Calculated properties

aqueous-phase scission of the Si-C linkage by HF2⁻ in the SiF3-CH3 cluster representing an organosilicate low-κ dielectric, 2 further explicit waters, etchant at 1 mol/L, associative path by DLPNO-CCSD(T)/CBS//B3LYP-D4 plus ωB97M-V/SMD solvation (remark: this method missed its lab check; in ωB97M-V/SMD it lies below a neighboring minimum, so is no barrier from that side) → Gibbs energy of the second transition state relative to the separated reactants (Si-F forms and H transfer, 25 °C) 49.0 kJ/mol